| compound | space group | case | functional | result |
|---|---|---|---|---|
| Mn2AuGa | #123 | 197Au Mössbauer spectrum | r2SCAN | Mössbauer quadrupole splitting of gold 0.30 mm/s; electric field gradient (EFG) V_zz at gold nuclei 2.84 ×10²¹ V/m²; EFG asymmetry parameter η at the Au site 0.18 |
| K3Au3Sb2 | #166 | 197Au Mössbauer spectrum | r2SCAN+rVV10 | Mössbauer quadrupole splitting of gold -4.19 mm/s; electric field gradient (EFG) V_zz at gold nuclei -39.0 ×10²¹ V/m²; EFG asymmetry parameter η at the Au site 0.27 |
| Cr2IrB2 | #58 | 193Ir Mössbauer spectrum | r2SCAN | Mössbauer quadrupole splitting of iridium 2.35 mm/s; electric field gradient (EFG) V_zz at iridium nuclei 14.9 ×10²¹ V/m²; EFG asymmetry parameter η at the Ir site 0.39 |
| Sr2Au6Al | #225 | 197Au Mössbauer spectrum | r2SCAN | Mössbauer quadrupole splitting of gold -1.51 mm/s; electric field gradient (EFG) V_zz at gold nuclei -14.2 ×10²¹ V/m²; EFG asymmetry parameter η at the Au site 0.00 |
| RbAg2IrCl6 | #148 | 193Ir Mössbauer spectrum | r2SCAN+rVV10 | Mössbauer quadrupole splitting of iridium 0.10 mm/s; electric field gradient (EFG) V_zz at iridium nuclei 0.66 ×10²¹ V/m²; EFG asymmetry parameter η at the Ir site 0.00 |
| MgIrGa5 | P4/mmm | 193Ir Mössbauer spectrum | r2SCAN | Mössbauer quadrupole splitting of iridium 1.60 mm/s; electric field gradient (EFG) V_zz at iridium nuclei 10.3 ×10²¹ V/m²; EFG asymmetry parameter η at the Ir site 0.00 |
| Tl2AuBr5 | C2/m | 197Au Mössbauer spectrum | r2SCAN+rVV10 | Mössbauer quadrupole splitting of gold 0.36 mm/s; electric field gradient (EFG) V_zz at gold nuclei 3.38 ×10²¹ V/m²; EFG asymmetry parameter η at the Au site 0.07 |
| Pd2AuZn9 | #123 | 197Au Mössbauer spectrum | r2SCAN | Mössbauer quadrupole splitting of gold 0.20 mm/s |
| K4CuAuSb2 | #12 | 197Au Mössbauer spectrum | r2SCAN+rVV10 | Mössbauer quadrupole splitting of gold -5.12 mm/s; electric field gradient (EFG) V_zz at gold nuclei -48.3 ×10²¹ V/m²; EFG asymmetry parameter η at the Au site 0.05 |
| Au2AgAl | #139 | 197Au Mössbauer spectrum | r2SCAN | Mössbauer quadrupole splitting of gold 0.41 mm/s; electric field gradient (EFG) V_zz at gold nuclei 3.91 ×10²¹ V/m²; EFG asymmetry parameter η at the Au site 0.00 |
| Zr2CuAu | #99 | 197Au Mössbauer spectrum | r2SCAN | Mössbauer quadrupole splitting of gold -1.41 mm/s; electric field gradient (EFG) V_zz at gold nuclei -13.3 ×10²¹ V/m²; EFG asymmetry parameter η at the Au site 0.00 |
| PtAu2Zn8 | C2/m | 197Au Mössbauer spectrum | r2SCAN | Mössbauer quadrupole splitting of gold 1.09 mm/s; electric field gradient (EFG) V_zz at gold nuclei 9.89 ×10²¹ V/m²; EFG asymmetry parameter η at the Au site 0.50 |
| Ni2IrSe6 | #12 | 193Ir Mössbauer spectrum | r2SCAN+rVV10 | Mössbauer quadrupole splitting of iridium 1.74 mm/s; electric field gradient (EFG) V_zz at iridium nuclei 11.2 ×10²¹ V/m²; EFG asymmetry parameter η at the Ir site 0.17 |
| Rb3Au2TlSb2 | Pm | 197Au Mössbauer spectrum | r2SCAN+rVV10 | Mössbauer quadrupole splitting of gold -5.02 mm/s; electric field gradient (EFG) V_zz at gold nuclei -47.2 ×10²¹ V/m²; EFG asymmetry parameter η at the Au site 0.12 |
| Ti4Ir2O | #227 | 193Ir Mössbauer spectrum | r2SCAN | Mössbauer quadrupole splitting of iridium 1.02 mm/s; electric field gradient (EFG) V_zz at iridium nuclei 6.62 ×10²¹ V/m²; EFG asymmetry parameter η at the Ir site 0.00 |
| La5IrGe2 | #55 | 193Ir Mössbauer spectrum | r2SCAN | Mössbauer quadrupole splitting of iridium 4.65 mm/s; electric field gradient (EFG) V_zz at iridium nuclei 26.4 ×10²¹ V/m²; EFG asymmetry parameter η at the Ir site 0.96 |
| BaSr4Ir | C2/m | 193Ir Mössbauer spectrum | r2SCAN | Mössbauer quadrupole splitting of iridium -1.75 mm/s; electric field gradient (EFG) V_zz at iridium nuclei -11.2 ×10²¹ V/m²; EFG asymmetry parameter η at the Ir site 0.26 |
| Mg5Au | #189 | 197Au Mössbauer spectrum | r2SCAN | Mössbauer quadrupole splitting of gold -0.46 mm/s; electric field gradient (EFG) V_zz at gold nuclei -4.33 ×10²¹ V/m²; EFG asymmetry parameter η at the Au site 0.00 |
| RbAuZrS3 | #11 | 197Au Mössbauer spectrum | r2SCAN+rVV10 | Mössbauer quadrupole splitting of gold 2.51 mm/s; electric field gradient (EFG) V_zz at gold nuclei 23.6 ×10²¹ V/m²; EFG asymmetry parameter η at the Au site 0.10 |
| TiPd6Au | P4/mmm | 197Au Mössbauer spectrum | r2SCAN | Mössbauer quadrupole splitting of gold 0.31 mm/s; electric field gradient (EFG) V_zz at gold nuclei 2.91 ×10²¹ V/m²; EFG asymmetry parameter η at the Au site 0.00 |
| Sr2IrZn3 | #69 | 193Ir Mössbauer spectrum | r2SCAN | Mössbauer quadrupole splitting of iridium 2.45 mm/s; electric field gradient (EFG) V_zz at iridium nuclei 15.6 ×10²¹ V/m²; EFG asymmetry parameter η at the Ir site 0.36 |
| Au4Sn3 | #220 | 197Au Mössbauer spectrum | r2SCAN | Mössbauer quadrupole splitting of gold 0.50 mm/s; electric field gradient (EFG) V_zz at gold nuclei 4.67 ×10²¹ V/m²; EFG asymmetry parameter η at the Au site 0.00 |
| NiIr4 | #87 | 193Ir Mössbauer spectrum | r2SCAN | Mössbauer quadrupole splitting of iridium -0.78 mm/s; electric field gradient (EFG) V_zz at iridium nuclei -4.42 ×10²¹ V/m²; EFG asymmetry parameter η at the Ir site 0.95 |
| Zr4AgAuC2 | #38 | 197Au Mössbauer spectrum | r2SCAN | Mössbauer quadrupole splitting of gold 1.98 mm/s; electric field gradient (EFG) V_zz at gold nuclei 18.2 ×10²¹ V/m²; EFG asymmetry parameter η at the Au site 0.40 |